MnNi<sub>2</sub>Pd (space group P4/mmm, tetragonal) / DFT-r2SCAN / colour CIELAB (L*) 81 / colour CIELAB (a*) -4 / colour CIELAB (b*) -1 / colour CIELAB (C*) 4
LiPdGa2 (space group Fm-3m) / DFT-r2SCAN / colour CIELAB (L*) 78 / colour CIELAB (a*) -1 / colour CIELAB (b*) -6 / colour CIELAB (C*) 6
ScZr<sub>2</sub>Rh<sub>3</sub> (space group P4/mmm, tetragonal) / DFT-r2SCAN / colour CIELAB (L*) 71 / colour CIELAB (a*) 8 / colour CIELAB (b*) 9 / colour CIELAB (C*) 12
Pt12Cu3Al (space group P4/mmm) / DFT-r2SCAN / colour CIELAB (L*) 87 / colour CIELAB (a*) 0.00 / colour CIELAB (b*) 5 / colour CIELAB (C*) 5
Ti2VIr (space group P4/mmm) / DFT-r2SCAN / colour CIELAB (L*) 78 / colour CIELAB (a*) 2 / colour CIELAB (b*) 5 / colour CIELAB (C*) 5
Ca<sub>2</sub>Ag<sub>3</sub>Sn (space group Fmmm, orthorhombic) / DFT-r2SCAN / colour CIELAB (L*) 81 / colour CIELAB (a*) 1 / colour CIELAB (b*) -4 / colour CIELAB (C*) 4
Ti3Ni7P4 (space group C2/m) / DFT-r2SCAN / colour CIELAB (L*) 78 / colour CIELAB (a*) 0.00 / colour CIELAB (b*) 2 / colour CIELAB (C*) 2
MgHf<sub>2</sub>In<sub>5</sub> (space group Pbam, orthorhombic) / DFT-r2SCAN / colour CIELAB (L*) 81 / colour CIELAB (a*) -3 / colour CIELAB (b*) 1 / colour CIELAB (C*) 3
Sr4Ca3Sn3N2 (space group Cmmm) / DFT-r2SCAN / colour CIELAB (L*) 69 / colour CIELAB (a*) -1 / colour CIELAB (b*) 0.00 / colour CIELAB (C*) 1
SbAs<sub>2</sub>P (space group P4mm, tetragonal) / DFT-r2SCAN / colour CIELAB (L*) 90 / colour CIELAB (a*) 0.00 / colour CIELAB (b*) 2 / colour CIELAB (C*) 2
Ti<sub>4</sub>NbSiSb<sub>2</sub> (space group I4/mcm, tetragonal) / DFT-r2SCAN / colour CIELAB (L*) 74 / colour CIELAB (a*) 3 / colour CIELAB (b*) 0.00 / colour CIELAB (C*) 3
Ti<sub>3</sub>CoAl<sub>2</sub>C (space group Fd-3m, cubic) / DFT-r2SCAN / colour CIELAB (L*) 76 / colour CIELAB (a*) 1 / colour CIELAB (b*) 4 / colour CIELAB (C*) 4
Hf<sub>2</sub>In (space group I4/mmm, tetragonal) / DFT-r2SCAN / colour CIELAB (L*) 79 / colour CIELAB (a*) -2 / colour CIELAB (b*) 4 / colour CIELAB (C*) 4
PuZrB₄ (space group P6/mmm) / DFT-r2SCAN / colour CIELAB (L*) 75 / colour CIELAB (a*) 1 / colour CIELAB (b*) 3 / colour CIELAB (C*) 3
ScAuSn (space group P6<sub>3</sub>mc, hexagonal) / DFT-r2SCAN / colour CIELAB (L*) 79 / colour CIELAB (a*) -3 / colour CIELAB (b*) 2 / colour CIELAB (C*) 4
RhAl<sub>6</sub>Si<sub>2</sub> (space group P-62m, hexagonal) / DFT-r2SCAN / colour CIELAB (L*) 85 / colour CIELAB (a*) 0.00 / colour CIELAB (b*) -3 / colour CIELAB (C*) 3